Calculated properties

AgGaAl4S8 (space group P-42m), n-type carriers by r²SCAN + SOC -> highest power factor over relaxation time (with a coefficient of at least 100 microvolt per K, 300 K) 3.5 ×10¹⁰ W/(m K² s)
Sr2SnS4 (space group Ama2), hole carriers by r²SCAN + SOC -> Seebeck coefficient at 900 K (doping 1e+18 per cm³) 792 μV/K, Seebeck coefficient at 900 K (doping 1e+19 per cm³) 593 μV/K, Seebeck coefficient at 900 K (doping 1e+20 per cm³) 395 μV/K, Seebeck coefficient at 900 K (doping 1e+21 per cm³) 200 μV/K
ordered ZnGeAs1.5P0.5 (space group C2), n-type carriers by HSE06 + SOC -> highest power factor over relaxation time (300 K) 16 ×10¹⁰ W/(m K² s), highest power factor over relaxation time (600 K) 55 ×10¹⁰ W/(m K² s), highest power factor over relaxation time (900 K) 100 ×10¹⁰ W/(m K² s)
TeSO5 (space group P-1) by HSE -> electronic permittivity 3.44, refractive index 1.86, birefringence 0.163, reflectance below the gap 0.090, electronic polarisability 10.0 Å³ per formula unit
ordered SrTe0.5S0.5 (space group R-3m) by r²SCAN + SOC -> undoped Seebeck coefficient (900 K) -435 μV/K
LaPdIn2 (space group Cmcm) by r²SCAN -> rms displacement along one axis at 298 K (La) 0.102 Å, rms displacement along one axis at 298 K (Pd) 0.104 Å, rms displacement along one axis at 298 K (In) 0.101 Å
BaAg2SnF8 (space group P2/m) by r²SCAN -> mean on site force constant (Ag) 53 N/m, mean on site force constant (Ba) 99 N/m, mean on site force constant (Sn) 538 N/m, mean on site force constant (F) 105 N/m
Ba2Hf3O8 (space group C2/m), holes by r²SCAN + SOC -> highest power factor over relaxation time (300 K) 21 ×10¹⁰ W/(m K² s), highest power factor over relaxation time (600 K) 29 ×10¹⁰ W/(m K² s), highest power factor over relaxation time (900 K) 29 ×10¹⁰ W/(m K² s)
HfCuGe (space group I4/mmm) by PBEsol + SOC -> highest phonon energy 32 meV
BiInO3 (space group Pnma), holes by HSE06 + SOC -> Seebeck coefficient at 900 K (doping 1e+18 per cm³) 811 μV/K, Seebeck coefficient at 900 K (doping 1e+19 per cm³) 613 μV/K, Seebeck coefficient at 900 K (doping 1e+20 per cm³) 415 μV/K, Seebeck coefficient at 900 K (doping 1e+21 per cm³) 219 μV/K
MgGa4O7 (space group C2/c), hole carriers by HSE06 + SOC -> Seebeck coefficient at 900 K (doping 1e+18 per cm³) 817 μV/K, Seebeck coefficient at 900 K (doping 1e+19 per cm³) 619 μV/K, Seebeck coefficient at 900 K (doping 1e+20 per cm³) 421 μV/K, Seebeck coefficient at 900 K (doping 1e+21 per cm³) 230 μV/K
orthorhombic perovskite YCoO3 by r²SCAN+U -> rms displacement at 298 K (Y, a) 0.060 Å, rms displacement at 298 K (Y, b) 0.060 Å, rms displacement at 298 K (Y, c) 0.063 Å, rms displacement at 298 K (Co, a) 0.051 Å, rms displacement at 298 K (Co, b) 0.049 Å, rms displacement at 298 K (Co, c) 0.051 Å